Simulation summary

1. 4H-SiC [P63mc], vanadium (V, which isn't a vacancy) on Si's site next to interstitial C, 4H polytype, charge 0, spin 1/2, on the quasi-cubic site of Si, about Cs symmetry, nucleus: V with 5 C at 1.87 to 2.04 Å, part of the defect and with the most spin: DD-PBE0 on HSE06 geometries (remark: transition-metal guests' couplings missed their lab check; the orbital term is left out, and may be large) A_iso(⁵¹V) -56.0 MHz, b(⁵¹V) (A∥ = a + 2b) -53.7 MHz
2. tetragonal SrTiO3 [I4/mcm], vanadium (V, which isn't a vacancy) on Ti's site, charge 0, spin 1/2, about C1 symmetry, nucleus: V with 6 O at 1.75 to 2.02 Å, part of the defect and with the most spin: r²SCAN on HSE06 geometries (remark: transition-metal guests' couplings missed their lab check; some of the distortion may be the host's own; the orbital term is left out, and may be large) A_iso(⁵¹V) -93.1 MHz, b(⁵¹V) (A∥ = a + 2b) -92.7 MHz
3. alpha-germanium, vanadium in an interstitial position, at the measured lattice, charge +1, spin 2, about Td symmetry, nucleus: V with 10 Ge at 2.57 to 2.87 Å, part of the defect and with the most spin: PBEsol on HSE06 geometries (remark: transition-metal guests' couplings missed their lab check; not a gapped ground state in this method; the orbital term is left out, and may be large) A_iso(⁵¹V) -41.9 MHz, b(⁵¹V) (A∥ = a + 2b) 0.00 MHz
4. zinc-blende SiGe [F-43m], interstitial vanadium (V, which isn't a vacancy), an ordered alloy, charge 0, spin 1/2, about C3v symmetry, nucleus: V with 4 Si at 2.42 to 2.53 Å and 6 Ge at 2.78 to 2.85 Å, part of the defect and with the most spin: HSE (remark: transition-metal guests' couplings missed their lab check; the ground state is unsure; the orbital term is left out, and may be large) A_iso(⁵¹V) -115 MHz, b(⁵¹V) (A∥ = a + 2b) 34.0 MHz